{"formula": "TlMo3O8", "sg": "C2/m", "xc": "r2SCAN+U", "electrons per atom (filled shells, Tl 6s)": 1.9, "band centre from the valence band top (filled shells, Tl 6s) [eV]": -3.46, "electrons per atom (filled shells, Tl 6p)": 0.4, "band centre from the valence band top (filled shells, Tl 6p) [eV]": -4.02, "electrons per atom (filled shells, Mo 4d)": 3.6, "band centre from the valence band top (filled shells, Mo 4d) [eV]": -4.52}
{"formula": "CdZnTe2", "sg": "P3m1", "xc": "r2SCAN+rVV10", "electrons per atom (filled shells, Te 5p)": 5.1, "band centre from the valence band top (filled shells, Te 5p) [eV]": -2.32}
{"formula": "La2MnRh3As4", "sg": "P-4m2", "xc": "DFT-r2SCAN", "electrons per atom (filled shells, Rh 4d)": 8.3, "band centre from the Fermi level (filled shells, Rh 4d) [eV]": -2.80, "electrons per atom (filled shells, As 4s)": 1.5, "band centre from the Fermi level (filled shells, As 4s) [eV]": -11.76, "electrons per atom (filled shells, As 4p)": 3.5, "band centre from the Fermi level (filled shells, As 4p) [eV]": -4.03}
{"formula": "Sc6NiGa5", "sg": "Cmmm", "xc": "DFT-r2SCAN", "electrons per atom (filled shells, Sc 3d)": 1.9, "band centre from the Fermi level (filled shells, Sc 3d) [eV]": -2.01, "electrons per atom (filled shells, Ni 3d)": 8.8, "band centre from the Fermi level (filled shells, Ni 3d) [eV]": -2.17, "electrons per atom (filled shells, Ga 4s)": 1.2, "band centre from the Fermi level (filled shells, Ga 4s) [eV]": -6.79}
{"formula": "Mg14AlSi", "sg": "P-6m2", "xc": "DFT-r2SCAN", "electrons per atom (filled shells, Al 3p)": 3.5, "band centre from the Fermi level (filled shells, Al 3p) [eV]": -2.69, "electrons per atom (filled shells, Si 3p)": 4.0, "band centre from the Fermi level (filled shells, Si 3p) [eV]": -2.77}
{"formula": "Ag3SbS4", "sg": "Pmn2_1", "xc": "DFT-r2SCAN", "electrons per atom (filled shells, Ag 4d)": 9.8, "band centre from the valence band top (filled shells, Ag 4d) [eV]": -3.13, "electrons per atom (filled shells, Sb 5s)": 1.4, "band centre from the valence band top (filled shells, Sb 5s) [eV]": -11.11, "electrons per atom (filled shells, Sb 5p)": 2.5, "electrons per atom (filled shells, S 3p)": 4.8}
{"formula": "zinc selenite", "sg": "P2_1/c", "xc": "DFT-r2SCAN", "electrons per atom (filled shells, Zn 3d)": 9.9, "band centre from the valence band top (filled shells, Zn 3d) [eV]": -4.26, "electrons per atom (filled shells, Se 4p)": 2.1, "band centre from the valence band top (filled shells, Se 4p) [eV]": -4.87, "electrons per atom (filled shells, O 2p)": 5.0, "band centre from the valence band top (filled shells, O 2p) [eV]": -2.91}
{"formula": "V2Rh3Ir3", "sg": "Pmmm", "xc": "DFT-r2SCAN", "electrons per atom (filled shells, V 3d)": 3.8, "band centre from the Fermi level (filled shells, V 3d) [eV]": -2.62, "electrons per atom (filled shells, Rh 4d)": 8.2, "band centre from the Fermi level (filled shells, Rh 4d) [eV]": -3.36, "electrons per atom (filled shells, Ir 5d)": 7.9, "band centre from the Fermi level (filled shells, Ir 5d) [eV]": -3.67}
{"formula": "Zr2CuAuIn2", "sg": "Pm", "xc": "DFT-r2SCAN", "electrons per atom (filled shells, Zr 4d)": 3.0, "band centre from the valence band top (filled shells, Zr 4d) [eV]": -1.86, "electrons per atom (filled shells, Cu 3d)": 9.6, "band centre from the valence band top (filled shells, Cu 3d) [eV]": -3.55, "electrons per atom (filled shells, Au 5d)": 9.4, "band centre from the valence band top (filled shells, Au 5d) [eV]": -5.43}
{"formula": "C6H7ClCoN2O3", "sg": "P2_1/c", "xc": "r2SCAN+rVV10", "electrons per atom (filled shells, N 2p)": 3.3, "band centre from the valence band top (filled shells, N 2p) [eV]": -5.51, "electrons per atom (filled shells, H 1s)": 0.6, "band centre from the valence band top (filled shells, H 1s) [eV]": -6.16, "electrons per atom (filled shells, Cl 3p)": 5.6, "band centre from the valence band top (filled shells, Cl 3p) [eV]": -2.24}
{"formula": "LaYIn4", "sg": "F-43m", "xc": "DFT-r2SCAN", "electrons per atom (filled shells, La 5d)": 2.3, "band centre from the Fermi level (filled shells, La 5d) [eV]": -1.75, "electrons per atom (filled shells, La 4f)": 0.1, "band centre from the Fermi level (filled shells, La 4f) [eV]": -1.27, "electrons per atom (filled shells, Y 4d)": 2.0, "band centre from the Fermi level (filled shells, Y 4d) [eV]": -1.48}
{"formula": "TiNi2Ir", "sg": "P4/mmm", "xc": "DFT-r2SCAN", "electrons per atom (filled shells, Ti 3d)": 2.9, "band centre from the Fermi level (filled shells, Ti 3d) [eV]": -2.90, "electrons per atom (filled shells, Ni 3d)": 8.8, "band centre from the Fermi level (filled shells, Ni 3d) [eV]": -2.17, "electrons per atom (filled shells, Ir 5d)": 8.1, "band centre from the Fermi level (filled shells, Ir 5d) [eV]": -3.42}